formula, space group, functional, result
Y3Zn2Al, P4/mmm, r²SCAN, absolute value of the nuclear quadrupole coupling constant of aluminum 3.65 MHz; highest Al NQR frequency 1.10 MHz
Ba3PdZn, P2_1/m, r²SCAN, absolute value of the nuclear quadrupole coupling constant of zinc 10.7 MHz; highest Zn NQR frequency 3.07 MHz
BaCoRuAs2, I-4m2, r²SCAN, absolute value of the nuclear quadrupole coupling constant of cobalt 12.1 MHz; highest Co NQR frequency 2.59 MHz; ruthenium electric field gradient (V_zz) 1.37 ×10²¹ V/m²; η_Q(Ru) 0.00; absolute value of the nuclear quadrupole coupling constant of ruthenium 15.2 MHz; highest Ru NQR frequency 4.56 MHz
Li2VO2F, C2/m, r2SCAN+U, absolute value of the nuclear quadrupole coupling constant of vanadium 7.78 MHz; highest V NQR frequency 1.55 MHz; oxygen electric field gradient (V_zz) 0.83 ×10²¹ V/m²; η_Q(O) 0.96; absolute value of the nuclear quadrupole coupling constant of oxygen 0.513 MHz; highest O NQR frequency 0.137 MHz
Hf2Pd2GaBi, I-42d, r²SCAN, absolute value of the nuclear quadrupole coupling constant of gallium 5.98 MHz; highest Ga NQR frequency 2.99 MHz; bismuth electric field gradient (V_zz) 4.68 ×10²¹ V/m²; η_Q(Bi) 0.00; absolute value of the nuclear quadrupole coupling constant of bismuth 47.7 MHz; highest Bi NQR frequency 7.95 MHz
Zr2Pd2CuAgIn2, P-4m2, r²SCAN, absolute value of the nuclear quadrupole coupling constant of copper 0.608 MHz; highest Cu NQR frequency 0.304 MHz; silver electric field gradient (V_zz) 0.42 ×10²¹ V/m²; η_Q(Ag) 0.00; indium electric field gradient (V_zz) -1.01 ×10²¹ V/m²; η_Q(In) 0.90
Ba2In4Ga3Ge, P-4m2, r²SCAN, absolute value of the nuclear quadrupole coupling constant of germanium 46.8 MHz; highest Ge NQR frequency 7.81 MHz
La2Zn7Ga, P-4m2, r²SCAN, absolute value of the nuclear quadrupole coupling constant of gallium 23.0 MHz; highest Ga NQR frequency 11.5 MHz
La2Au3ZnAl4, P-4m2, r²SCAN, absolute value of the nuclear quadrupole coupling constant of zinc 14.6 MHz; highest Zn NQR frequency 4.38 MHz
Mg3NiRh2Sn3, P-62m, r²SCAN, absolute value of the nuclear quadrupole coupling constant of nickel 18.6 MHz; highest Ni NQR frequency 9.28 MHz; rhodium electric field gradient (V_zz) 1.40 ×10²¹ V/m²; η_Q(Rh) 0.00; tin electric field gradient (V_zz) 12.9 ×10²¹ V/m²; η_Q(Sn) 0.23
Mg2NiO3, Immm, r2SCAN+U, absolute value of the nuclear quadrupole coupling constant of nickel 0.748 MHz; highest Ni NQR frequency 0.406 MHz
Mn2IrGa, P4/mmm, r²SCAN, absolute value of the nuclear quadrupole coupling constant of gallium 7.12 MHz; highest Ga NQR frequency 3.56 MHz
Cr2NiRu, I4/mmm, r²SCAN, absolute value of the nuclear quadrupole coupling constant of nickel 6.98 MHz; highest Ni NQR frequency 3.49 MHz; ruthenium electric field gradient (V_zz) 3.67 ×10²¹ V/m²; η_Q(Ru) 0.00; absolute value of the nuclear quadrupole coupling constant of ruthenium 40.8 MHz; highest Ru NQR frequency 12.2 MHz
K3La3PaS8, R-3m, r2SCAN+rVV10, absolute value of the nuclear quadrupole coupling constant of lanthanum 38.9 MHz; highest La NQR frequency 8.28 MHz
Na3Sb(BO3)(PO4), P2_1/m, r²SCAN, absolute value of the nuclear quadrupole coupling constant of boron 2.51 MHz; highest B NQR frequency 1.32 MHz; phosphorus electric field gradient (V_zz) -2.92 ×10²¹ V/m²; η_Q(P) 0.04
Pd4CuInP, P4/mmm, r²SCAN, absolute value of the nuclear quadrupole coupling constant of indium 72.5 MHz; highest In NQR frequency 12.1 MHz; phosphorus electric field gradient (V_zz) 1.39 ×10²¹ V/m²; η_Q(P) 0.00